DFT results

Within PBEsol, BeCdSn₂As₄ (space group I4̄, #82) (remark: doubtful: the gap is so narrow that the bands may be crossed or inverted) is found to have a calculated smallest direct gap of 0.075 eV.
CaPdTe (space group F-43m) was studied in MS2 (remark: doubtful: the gap is so narrow that the bands may be crossed or inverted), where its calculated smallest direct gap equals 0.127 eV.
Within HSE06, Ba₂CdGa₂O₆ (space group C2/m, #12) is found to have a calculated smallest direct gap of 3.256 eV.
Sb2Te3 (space group I41md) (on the lattice of In2Te3) was studied in LDA (remark: doubtful: the gap is so narrow that the bands may be crossed or inverted), where its calculated smallest direct gap equals 0.342 eV.
ZnSe (+3.38% shear strain between [110] and [001]) was studied in PBEsol+D3(BJ), where its calculated smallest direct gap equals 1.259 eV. In the lab, ZnSe (F-43m) shows a band gap of 2.7 eV (p-type).
Sr2BiI (space group R-3m) was studied in SCAN0, where its calculated smallest direct gap equals 2.383 eV.
Mg₂CdZnO₄ (space group P4̄m2, #115) was studied in GW (G₀W₀@r2SCAN), where its calculated smallest direct gap equals 3.244 eV.
BiSeCl (space group P6₃mc, #186) was studied in rev-vdW-DF2, where its calculated smallest direct gap equals 1.249 eV.
Within HSE06, MgCd2Zn2Te5 (space group R3m) is found to have a calculated smallest direct gap of 1.695 eV.
CdHgZn₂S₄ (space group P4̄2m, #111) was studied in GW (G₀W₀@PBEsol), where its calculated smallest direct gap equals 1.731 eV.
Within HSE06, Ba₂InO₃F (space group P4/nmm, #129) is found to have a calculated smallest direct gap of 4.464 eV.
Within HSE06, Na₂CaMgAs₂ (space group P4̄m2, #115) is found to have a calculated smallest direct gap of 1.704 eV.